PBEsol on HSE06 geometries run on A-type lanthanum sesquioxide, Fe_La center, charge +2, spin 7/2, about Cs symmetry, nucleus: La with 7 O at 2.33 to 2.71 Å, 5.87 Å from the atom with the most spin, mean of 2 alike (remark: hardly checked against measurements for such a metal; not a gapped ground state in this method; the isotropic part lacks core polarization) finished: ¹³⁹La isotropic hyperfine coupling constant = -1.61 MHz, anisotropic HF constant b of ¹³⁹La (defined by A∥ = a + 2b) = 3.56 MHz
PBEsol on HSE06 geometries run on zirconium(IV) silicate (space group I41/amd), La_Zr–La_Zr pair, charge +2, spin 2, about C2 symmetry, nucleus: La with 8 O at 2.30 to 2.73 Å, part of the defect, 4.85 Å from the atom with the most spin, mean of 2 alike (remark: the defect's images may have set the spin's place; the isotropic part lacks core polarization) finished: ¹³⁹La isotropic hyperfine coupling constant = 0.91 MHz, anisotropic HF constant b of ¹³⁹La (defined by A∥ = a + 2b) = -4.51 MHz
r2SCAN on HSE06 geometries run on monoclinic ZrO2 (space group P21/c), Ge on Zr's site next to La on Zr's site, charge 0, spin 1/2, about C1 symmetry, nucleus: La with 7 O at 2.24 to 2.52 Å, part of the defect, 4.46 Å from the atom with the most spin (remark: a lower, rearranged state exists; the isotropic part lacks core polarization) finished: ¹³⁹La isotropic hyperfine coupling constant = 66.9 MHz, anisotropic HF constant b of ¹³⁹La (defined by A∥ = a + 2b) = 16.6 MHz
DFT-HSE06 run on alpha-aluminum(III) oxide (space group R-3c), La_Al–La_Al pair, charge +1, spin 1/2, about C1 symmetry, nucleus: La with 10 O at 2.11 to 3.05 Å, part of the defect, 2.64 Å from the atom with the most spin (remark: the isotropic part lacks core polarization) finished: ¹³⁹La isotropic hyperfine coupling constant = -28.4 MHz, anisotropic HF constant b of ¹³⁹La (defined by A∥ = a + 2b) = 4.98 MHz
r2SCAN on HSE06 geometries run on ferroelectric orthorhombic hafnium(IV) oxide, La_Hf–Y_Hf pair, charge -1, spin 1/2, about C1 symmetry, nucleus: La with 8 O at 2.29 to 3.08 Å, part of the defect, 2.29 Å from the atom with the most spin (remark: this charge is never the stable one; the electron may be partly the host's own; the isotropic part lacks core polarization) finished: ¹³⁹La isotropic hyperfine coupling constant = 157 MHz, anisotropic HF constant b of ¹³⁹La (defined by A∥ = a + 2b) = 57.7 MHz